First-principles data

With r²SCAN+rVV10, we obtain for C10H6N2O6Re2 (#11) an electron effective mass of 7.50 mₑ.

Calculations on Ge3 Nb1 O9 Rb1 (#188) with DFT-r2SCAN yield an abs(CQ) for Ge of 24.3 MHz, a highest Ge NQR frequency of 4.01 MHz, a Vzz(Nb) of -2.84 ×10²¹ V/m², an EFG asymmetry (Nb) of 0.00, an abs(CQ) for Nb of 22.0 MHz and a highest Nb NQR frequency of 3.67 MHz.